crystal  space group  functional  remark  result
Ag2CdSiS3Te  Pc  PET-OMat-S (machine-learned potential)  -  G_VRH 13.67 GPa; VRH-averaged elastic modulus E 36.69 GPa; maximum zone-centre phonon frequency ω_max of the modelled cell 502.3 cm^-1; relative energy E_rel (reference: Cm ordering) -5.056 meV/atom; VRH Poisson's ratio 0.342; longitudinal wave velocity of the polycrystalline aggregate 3.475 km s⁻¹
Pt3Mg7  Im-3m  MACE-MPA-0 (machine-learned potential)  -  G_VRH 21.72 GPa; VRH-averaged elastic modulus E 58.68 GPa; single-crystal elastic constant C11 94.30 GPa; single-crystal elastic constant C12 51.08 GPa; single-crystal elastic constant C44 21.80 GPa; VRH Poisson's ratio 0.351
Rh8Fe  I4/mmm  SevenNet-l3i5 (machine-learned potential)  -  G_VRH 97.66 GPa; VRH-averaged elastic modulus E 259.9 GPa; single-crystal elastic constant C11 412.1 GPa; single-crystal elastic constant C12 127.2 GPa; single-crystal elastic constant C13 224.1 GPa; single-crystal elastic constant C33 330.7 GPa
HgBe2Zn2STe4  P1  SevenNet-0 (machine-learned potential)  -  G_VRH 15.09 GPa; VRH-averaged elastic modulus E 41.03 GPa; VRH Poisson's ratio 0.359; longitudinal wave velocity of the polycrystalline aggregate 3.453 km s⁻¹; transverse wave speed cT in a polycrystalline solid 1.618 km s⁻¹; Debye temperature (elastic) 183.8 K
ordered HgS0.25Se0.75  Pmm2  PBEsol  -  G_VRH 14.45 GPa; VRH-averaged elastic modulus E 39.77 GPa; VRH Poisson's ratio 0.376; longitudinal wave velocity of the polycrystalline aggregate 3.021 km s⁻¹; transverse wave speed cT in a polycrystalline solid 1.347 km s⁻¹; Debye temperature (elastic) 149.2 K
CeBr3  P63/m  MACE-MPA-0 (machine-learned potential)  -  G_VRH 13.19 GPa; VRH-averaged elastic modulus E 32.94 GPa; single-crystal elastic constant C11 30.89 GPa; single-crystal elastic constant C12 8.11 GPa; single-crystal elastic constant C13 24.48 GPa; single-crystal elastic constant C33 51.68 GPa
ordered Cs0.75Rb0.25F  Im-3m  PET-MAD-S 1.6 (machine-learned potential)  -  G_VRH 10.54 GPa; VRH-averaged elastic modulus E 28.42 GPa; single-crystal elastic constant C11 81.57 GPa; single-crystal elastic constant C12 6.26 GPa; single-crystal elastic constant C44 2.74 GPa; VRH Poisson's ratio 0.349
SrNiP6  C2/m  PET-OMat-S (machine-learned potential)  -  G_VRH 24.02 GPa; VRH-averaged elastic modulus E 61.14 GPa; VRH Poisson's ratio 0.273; longitudinal wave velocity of the polycrystalline aggregate 4.771 km s⁻¹; transverse wave speed cT in a polycrystalline solid 2.666 km s⁻¹; Debye temperature (elastic) 323.4 K
ordered ZrRhSb0.75As0.25  P-43m  SevenNet-l3i5 (machine-learned potential)  -  G_VRH 42.22 GPa; VRH-averaged elastic modulus E 114.9 GPa; single-crystal elastic constant C11 190.1 GPa; single-crystal elastic constant C12 111.7 GPa; single-crystal elastic constant C44 44.39 GPa; VRH Poisson's ratio 0.361
La3TeO3  R-3  SevenNet-l3i5 (machine-learned potential)  -  G_VRH 30.01 GPa; VRH-averaged elastic modulus E 77.42 GPa; single-crystal elastic constant C11 111.7 GPa; single-crystal elastic constant C12 56.59 GPa; single-crystal elastic constant C13 34.61 GPa; single-crystal elastic constant C33 88.08 GPa
AgCu2PS4  I-42m  MACE-MPA-0 (machine-learned potential)  -  G_VRH 21.23 GPa; VRH-averaged elastic modulus E 57.00 GPa; single-crystal elastic constant C11 84.10 GPa; single-crystal elastic constant C12 55.70 GPa; single-crystal elastic constant C13 48.82 GPa; single-crystal elastic constant C33 71.30 GPa
NiAg8In5  Amm2  MACE-MPA-0 (machine-learned potential)  -  G_VRH 17.96 GPa; VRH-averaged elastic modulus E 49.76 GPa; VRH Poisson's ratio 0.385; longitudinal wave velocity of the polycrystalline aggregate 3.228 km s⁻¹; transverse wave speed cT in a polycrystalline solid 1.393 km s⁻¹; Debye temperature (elastic) 175.1 K
Au2CuAlTe4  Aem2  PET-OMat-S (machine-learned potential)  -  G_VRH 10.71 GPa; VRH-averaged elastic modulus E 30.08 GPa; maximum zone-centre phonon frequency ω_max of the modelled cell 283.0 cm^-1; relative energy E_rel (reference: I-42m ordering) 5.137 meV/atom; VRH Poisson's ratio 0.404; longitudinal wave velocity of the polycrystalline aggregate 3.076 km s⁻¹
TaNiCo4  F-43m  r2SCAN  doubtful  G_VRH 80.85 GPa; VRH-averaged elastic modulus E 215.4 GPa; single-crystal elastic constant C11 308.7 GPa; single-crystal elastic constant C12 165.8 GPa; single-crystal elastic constant C44 87.82 GPa; VRH Poisson's ratio 0.332
MoIr2Co  Cmcm  MACE-MPA-0 (machine-learned potential)  -  G_VRH 177.1 GPa; VRH-averaged elastic modulus E 449.8 GPa; VRH Poisson's ratio 0.270; longitudinal wave velocity of the polycrystalline aggregate 5.852 km s⁻¹; transverse wave speed cT in a polycrystalline solid 3.287 km s⁻¹; Debye temperature (elastic) 455.6 K
Fe3PtSi4  R3  PET-OMat-S (machine-learned potential)  -  G_VRH 88.79 GPa; VRH-averaged elastic modulus E 230.1 GPa; single-crystal elastic constant C11 311.0 GPa; single-crystal elastic constant C12 124.1 GPa; single-crystal elastic constant C13 112.2 GPa; single-crystal elastic constant C33 376.3 GPa